We ran r2SCAN+rVV10 on AlEt3 adsorbed on α-quartz SiO2(0001) with 9.7 geminal silanols per nm² (coverage 0.70 per nm², intact) (remark: this method missed its lab check; counts from the monomer, though the vapour can be largely dimers) and found that its energy of adsorption, negative when adsorption is favorable is -1.23 eV.